{"compound": "NH2 on alpha-cristobalite SiO2(101) bearing 4.9 surface OCH3 groups per nm²", "system": "molecular adsorption, coverage 0.61 nm⁻²", "method": "r2SCAN+rVV10", "remark": "at best metastable, as a reacted form is lower in r2SCAN+rVV10", "deformation energy of the surface [eV]": 0.04, "distortion energy of the adsorbate, E_dist,ads [eV]": 0.01, "interaction energy between the distorted adsorbate and distorted surface [eV]": -0.38, "nonlocal dispersion contribution to the adsorption energy [eV]": -0.11, "change in zero-point energy upon adsorption [eV]": 0.07, "maximum adsorbate vibrational wavenumber (harmonic approximation) [cm⁻¹]": 3424}
{"compound": "CF2 adsorbed on AlN(10-10), with one NH2 on each top Al and one H on each top N", "system": "coverage 1.08 per nm², intact", "method": "r2SCAN+rVV10", "remark": "at best metastable, as a reacted form is lower in r2SCAN+rVV10", "deformation energy of the surface [eV]": 0.77, "distortion energy of the adsorbate, E_dist,ads [eV]": 0.41, "interaction energy between the distorted adsorbate and distorted surface [eV]": -2.38, "nonlocal dispersion contribution to the adsorption energy [eV]": -0.19, "change in zero-point energy upon adsorption [eV]": 0.08, "maximum adsorbate vibrational wavenumber (harmonic approximation) [cm⁻¹]": 1037}
{"compound": "hexafluoroacetylacetone (enol) adsorbed on hydroxylated wurtzite ZnO(0001), with 5.6 bridging OH per nm²", "system": "molecular adsorption, coverage 0.92 nm⁻²", "method": "r2SCAN+rVV10", "remark": "the slab has an unscreened polarization field; a bond of the surface opens", "deformation energy of the surface [eV]": 3.29, "distortion energy of the adsorbate, E_dist,ads [eV]": 3.65, "interaction energy between the distorted adsorbate and distorted surface [eV]": -9.44, "nonlocal dispersion contribution to the adsorption energy [eV]": -0.60}
{"compound": "SiMe3Cl adsorbed on Ge(100)-(2×1), with one SH and one H on each dimer, and every SH on the same side of the row", "system": "coverage 0.78 per nm², intact", "method": "r2SCAN+rVV10", "deformation energy of the surface [eV]": 0.01, "distortion energy of the adsorbate, E_dist,ads [eV]": 0.01, "interaction energy between the distorted adsorbate and distorted surface [eV]": -0.40, "nonlocal dispersion contribution to the adsorption energy [eV]": -0.25}